Computed values

Compound; Space group; System; Method; Remark; Result
amorphous In-Ga-Zn oxide (In:Ga:Zn = 4:1:1); -; "O atom (bonded to 4 In; 3.76 Å from the defect) at an O vacancy (charge 0; the missing O was bonded to 3 In; nearest metals In at 1.7 Å, In at 2.1 Å, In at 2.5 Å, In at 3.1 Å and In at 3.1 Å)"; r²SCAN; "such values missed their lab check; a learned potential made the glass; it may ionize in a larger cell"; "¹⁷O quadrupole coupling constant (C_Q) -2.59 MHz; asymmetry η_Q of the quadrupole coupling tensor 0.87"
non-crystalline In-Ga oxide of metal composition In:Ga = 2:1; -; "O atom (bonded to 2 In and 1 Ga; 2.59 Å from the defect) at an O vacancy (charge 0; the missing O was bonded to 4 In; nearest metals In at 1.8 Å, In at 1.9 Å, In at 2.4 Å, In at 2.5 Å and Ga at 3.5 Å)"; HSE06 on r2SCAN geometries; "such values missed their lab check; a learned potential made the glass"; ¹⁷O quadrupole coupling constant (C_Q) 6.30 MHz
P out-diffusion at the W(110) surface; -; 1.8 P per nm², outward diffusion, most stable site at 2.15–4.3 Å depth to most stable site on the surface; r2SCAN+rVV10 on rescaled rev-vdW-DF2 geometries; "not checked against measurements; the saddle leads to a state with a displaced host atom; not the effective barrier, as the route passes a lower minimum that would trap the atom"; saddle-point energy relative to the initial site, ZPE not included 0.16 eV
amorphous mixed oxide of indium, gallium and zinc in the atomic proportions 1:2:1; -; "Zn atom (bonded to 4 O; to 5 O without the defect; 2.38 Å from the defect) at interstitial H (charge -1; as a hydroxyl; nearest metals Zn at 2.3 Å, Zn at 2.4 Å, Ga at 2.6 Å, Zn at 2.8 Å and Ga at 3.1 Å)"; LAK on r2SCAN geometries; "such values missed their lab check; a learned potential made the glass; metals trap two of the electrons, and in HSE06 such forms are almost never as stable as charge +1; the sign means little, as η is near 1"; ⁶⁷Zn quadrupole coupling constant (C_Q) -17.6 MHz
hexagonal lanthanum sesquioxide; P-3m1, trigonal; C-on-O substitution, total magnetic moment 1 μB for q = +1 and 2 μB for q = 0, metastable configuration at q = +1; HISS; "one charge is never the lowest (negative U); a lower electronic state was found; the host also self-traps holes; such values missed their lab check"; PL FWHM (0 K, hole capture, initial charge 0) 0.42 eV
amorphous mixed oxide of indium, gallium and zinc in the atomic proportions 3:2:1; -; "O atom (of a hydroxyl; neighbours Ga at 1.86 Å (which has 4 O), In at 2.19 Å (6 O); H at 0.995 Å; 1.0 Å from the defect) at interstitial H (charge +1; as a hydroxyl; nearest metals Ga at 2.5 Å, In at 2.7 Å, Zn at 2.8 Å, Ga at 3.1 Å and In at 3.1 Å)"; HSE06 ΔSCF on r2SCAN geometries; "a learned potential made the glass; includes a lasting rearrangement of the glass; without the cell's charged background, about 0.2 eV higher per unit of positive charge"; O 1s binding energy relative to the average for oxygen in the defect-free film 2.12 eV
loss of one H atom from adsorbed SiHF3 to the Rh(100) surface, leaving SiF3* and H*; -; -; r2SCAN+rVV10//rev-vdW-DF2; not checked against measurements; reaction energy for separately adsorbed reactants and products -1.64 eV
monoclinic HfO2; P21/c; Ba on Hf's site next to Sn on Hf's site, in its lowest form at each charge; HSE; "the supercell may bias an open shell's anisotropy; it may have changed its form; not checked against measurements"; ε(-1/-2) − E_VBM at -2% biaxial (001) strain 1.851 eV
reactant complex of the gas-phase protolysis Ti(CH3CH(CH3)O)4 + HCl → Ti(CH3CH(CH3)O)3Cl + CH3CH(CH3)OH; -; 2S+1 = 1; ωB97M-V//ωB97X-D3(BJ); not checked against measurements; H − H(separated reactants) at 298 K -35.1 kJ/mol
the gas-phase abstraction Sc(acac)3 + H → Sc(CH3C(O)CHC(CH2)O)(acac)2 + H2; -; acac: acetylacetonate; transition-state theory with Eckart tunneling on ωB97M-V//ωB97X-D3(BJ); not checked against measurements; "log10 P_rxn (per collision, T = 100 °C, high-pressure limit) -5.5; log10 P_rxn (per collision, T = 200 °C, high-pressure limit) -4.8; log10 P_rxn (per collision, T = 300 °C, high-pressure limit) -4.3; log10 P_rxn (per collision, T = 400 °C, high-pressure limit) -3.9"
SiH2Cl2* → SiH2Cl* + Cl* on tetragonal WSi2(112), Si-terminated, 4.0 N(CH3)2 nm⁻² precoverage; -; surface cell area 1.24 nm²; RPBE//rev-vdW-DF2; not checked against measurements; reaction energy for separately adsorbed reactants and products 0.02 eV
TaCl5 adsorbed on Si-terminated TaSi2(10-12) precovered with 17.7 Ta per nm²; -; 1.53 nm² cell; r2SCAN+rVV10//rev-vdW-DF2; "the same calculation in rev-vdW-DF2 missed its lab check on clean surfaces; the surface itself rearranges; an adsorbed state may be short-lived; it may split as it lands; the layer has a lower arrangement that the search missed"; "chemisorption or physisorption energy (negative if bound) -6.87 eV; ΔΔE_ads vs. clean surface (positive = weaker binding) -5.01 eV"
non-crystalline In-Zn oxide of metal composition In:Zn = 1:5; -; Zn atom (bonded to 5 O at 2.00 to 2.10 Å), pristine, quenched model 5; r²SCAN; "such values missed their lab check; a learned potential made the glass"; "⁶⁷Zn quadrupole coupling constant (C_Q) 7.0 MHz; asymmetry η_Q of the quadrupole coupling tensor 0.20"
amorphous In-Zn oxide (In:Zn = 1:2); -; "In atom (bonded to 6 O; 3.68 Å from the defect) at an O vacancy (charge 0; the missing O was bonded to 1 In and 3 Zn; nearest metals Zn at 1.6 Å, In at 1.6 Å, Zn at 2.2 Å, Zn at 2.8 Å and In at 3.3 Å)"; HSE06 on r2SCAN geometries; "such values missed their lab check, which had only other elements; a learned potential made the glass; it may ionize in a larger cell"; C_Q (e²qQ/h) of ¹¹⁵In -106 MHz
hexagonal SiC (carborundum); P6_3mc, hexagonal; Si recoil, 4H phase, one MD run in a 192-atom cell at 0 K, primary knock-on atom at one of the nonequivalent lattice sites with 4 carbon neighbours, launched with 67.5 eV roughly 3° from [0001] and 3° from head-on with a bonded atom, its line of flight missing the carbon atom 1.9 Å ahead by 0.1 Å; r2SCAN molecular dynamics; -; "number of surviving C vacancies 1; number of surviving Si vacancies 0.00; final N_int + N_off-site + N_antisite 4; number of replacement atoms (excluding antisites) 1; final distance of the primary recoil atom from its original lattice site 5.0 Å"
intermediate in the aqueous oxidation of the Ge-Ge bond of GeH(OH)2-GeH3 (a cluster model of germanium) by H2O2 with NH3; -; "3 further explicit waters, etchant at 1 mol/L, its parts already together, multistep oxidation; at this point: adduct"; ωB97M-V/SMD//B3LYP-D4; -; "bond order (Wiberg) of the Ge–Ge linkage to the departing fragment 0.91; IAO atomic charge at the Ge centre 1.03 e; net atomic charge of the leaving Ge from IAO population analysis 0.22 e"
Ru(0001) (clean surface); -; ordered monolayer of the phosphonic acid C18H39O3P (R-PO(OH)2 → RPO3H* + ½ H2, R = octadecyl), surface density 3.97 molecules per nm², 1 in each cell; rev-vdW-DF2; not checked against measurements; "ΔE_rxn per molecule (vs uncoated surface + gas, negative if favourable) -3.51 eV; area-normalised energy of reaction between the uncoated substrate and the vapour (negative when exothermic) -13.9 eV/nm²; surface work function prior to functionalisation 5.37 eV"
reaction Al(iPr-amd)Cl* → AlCl* + iPr-amd* on Al/Cu-terminated η2-CuAl(001) (axes b < c < a); -; iPr-amd: N,N'-diisopropylacetamidinate; rev-vdW-DF2; "this method missed its lab check; DFT didn't follow the whole path"; forward barrier E_a,fwd, referenced to the adsorbed reactant 1.43 eV
structurally rearranged model of a-Si3N4 with F and NH species; -; one impact of a neutral 15 eV Ar atom, normal incidence, impact parameter 1.77 Å to H (0.7 Å above the top) and 1.30 Å to N (at the top), slab at 0 K; r2SCAN molecular dynamics; "one trajectory, not a mean; a learned potential made the glass"; "max. Ar depth relative to the highest host atom (positive below, negative above) -0.20 Å; minimum over time of the distance from the projectile to the nearest F atom 2.74 Å; minimum over time of the distance from the projectile to the nearest H atom 2.07 Å; minimum over time of the distance from the projectile to the nearest N atom 1.99 Å; minimum over time of the distance from the projectile to the nearest Si atom 2.08 Å; maximum Si recoil energy in the slab 0.61 eV"
a single Sn adatom on Au(111); -; -; transition-state theory on PBEsol with r2SCAN+rVV10's prefactor; "the same calculation in r2SCAN+rVV10 missed its lab check on barriers; only a scale, as the barrier is under 3 kT"; "rate constant k_hop(250 °C) per path, easiest direction 1.1e+11 s⁻¹; rate constant k_hop(400 °C) per path, easiest direction 2.1e+11 s⁻¹"
hexagonal MoSi2(10-11) surface (Si-terminated) containing one Sn-on-Mo point defect at a depth of 4.6 Å; -; -; rev-vdW-DF2; this method missed its lab check on pure metals; substitution energy referenced to solid α-Sn and solid Mo 5.13 eV
SiHCl3(ads) → SiHCl2(ads) + Cl(ads) on iPr-dad-precovered (0.6 nm⁻²) Ni/Si-terminated NiSi(111); -; 1.54 nm² cell, iPr-dad: 1,4-diisopropyl-1,4-diazabutadiene; harmonic transition-state theory on optB88-vdW//rev-vdW-DF2; "the same calculation in rev-vdW-DF2 missed its lab check on clean surfaces' barriers; the path may rise further; only an estimate, as no saddle converged"; "log10 of the forward rate coefficient in s⁻¹ at 200 °C 8.2; log10 of the forward rate coefficient in s⁻¹ at 300 °C 8.8; log10 of the forward rate coefficient in s⁻¹ at 400 °C 9.3; log10 of the backward rate constant in site⁻¹ s⁻¹ at 300 °C and unit coverages -4.0"
non-crystalline In-Ga oxide of metal composition In:Ga = 1:5; -; "O atom (bonded to 1 In and 2 Ga; 3.25 Å from the defect) at interstitial H (charge +1; as a hydroxyl; nearest metals Ga at 2.3 Å, Ga at 2.5 Å, In at 2.8 Å, Ga at 2.8 Å and In at 3.3 Å)"; LAK on r2SCAN geometries; "such values missed their lab check; a learned potential made the glass; includes a lasting rearrangement of the glass"; ¹⁷O quadrupole coupling constant (C_Q) 4.03 MHz
SiO2/Si(001) stack (structure 3); -; "Si atom (bonded to 1 H at 1.49 Å and 3 Si at 2.27 to 2.36 Å; bonded to the added H; 2.0 Å into the Si from the interface) at a Si vacancy with added H (charge +1; 3.1 Å into the Si from the interface) in a stack"; PBEsol ΔSCF on HSE06 geometries; "atoms' shifts narrowly missed their lab check; one small model of the interface; atoms move off their sites; the frozen core made Si's shifts 12% too large in test molecules"; "Si 2p binding energy shift with respect to the average in the interior of defect-free silicon 0.01 eV; Si 2p initial-state shift with respect to the average binding energy in the interior of the silicon without the defect -0.19 eV; screening contribution to the Si 2p binding-energy shift with respect to the average inside the silicon without the defect 0.20 eV"
aqueous conversion of [Mn(C3H4N2)2(H2O)4]²⁺ (octahedral, sextet, ligand bound by 2 ring N, protonated at ring N ×2) to [Mn(C3H4N2)2(H2O)3]²⁺ (trigonal bipyramidal, sextet, ligand bound by 2 ring N, protonated at ring N ×2); -; "balanced by liquid water; ligand, in any protonation state: imidazole"; PBE0-D3(BJ)/SMD//B3LYP-D4 with no outer waters; not checked against measurements; standard ΔG at 25 °C 2.7 kJ/mol
(10-10) facet of LaCl3; -; ligand transfer Cl* + Al(CH3)3 → CH3* + AlCl(CH3)2, which hands CH3 to a top La atom (originally bonded to 8 Cl), 1.96 nm² surface cell; r2SCAN+rVV10; -; "C-La separation at the saddle point (bond formed in the reaction) 2.48 Å; Al-Cl separation at the saddle point (bond formed in the reaction) 2.39 Å; aluminum-carbon distance in the transition-state geometry, for the bond that breaks 2.90 Å; chlorine-lanthanum distance in the transition-state geometry, for the bond that breaks 3.13 Å; lower limit of the imaginary vibrational frequency at the transition state 82 cm-1"
galena (PbS); Fm-3m; P on Pb's site, with the pure elements as reservoirs; HSE; not checked against measurements; "defect formation energy E^f for a mid-gap Fermi level 1.58 eV; equilibrium charge state for a mid-gap Fermi level 1 e; formation energy in the +1 charge state with the Fermi level at the valence band maximum 1.18 eV"
IrSi; Pnma; Au on Ir's site, rich limits set by the pure elements or spontaneous vacancies, ignoring other compounds; optB86b-vdW on r2SCAN geometries; not checked against measurements; "heat of solution of bulk gold at the Ir-rich limit 0.94 eV; heat of solution of bulk gold at the Si-rich limit -0.35 eV"
amorphous As2Se3 network; -; one H2O molecule, lowest-energy site in one cell, centered 2.62 Å from the nearest atom of the pristine glass, shortest contact H–Se 2.44 Å; r2SCAN+rVV10; "not checked against measurements; a learned potential made the glass"; "solution energy (relative to the free gas, negative if bound) -0.51 eV; zero-point energy (ZPE) contribution to the energy of solution 0.06 eV"
H-terminated Ge(100)-(2×1) (one H per dimer atom); -; "surface Ge atom (bonded to H and 2 Ge, and to Mo of the adsorbate; 0.1 Å above the adsorbate-free surface's top heavy atom) beside reacted MoO2Cl2 (inserted into a surface Ge-Ge bond), surface coverage 0.78 nm⁻²"; HSE06 ΔSCF on r2SCAN+rVV10 geometries; "its lab check passed, but had no case like this; a 3p hole stands in for the 3d one; other products may be lower"; "binding energy E_b of the germanium 3d5/2 level with respect to the vacuum level of the surface without adsorbates (calibrated to one measured line) 33.72 eV; Ge 3d5/2 relative binding energy (substrate line set to zero) 0.02 eV"
the gas-phase ligand exchange Pt(CH2CHCH2)2 + Si2H6 → PtH(CH2CHCH2) + CH2CHCH2SiH2SiH3; -; -; PBE0-D3(BJ)//ωB97X-D3(BJ); not checked against measurements; reaction enthalpy ΔH_r (298 K) 109.1 kJ/mol
a parallel bilayer of GaSe-type InTe sliding from AbbA BccB to AbbA CaaC stacking; -; sites lettered from the bottom, anions in capitals; r2SCAN+rVV10; not checked against measurements; "shear DW energy (FK model) 0.662 eV/nm; formation energy of a tensile domain wall within the FK model 1.093 eV/nm; tensile DW width (FK model) 5.93 nm"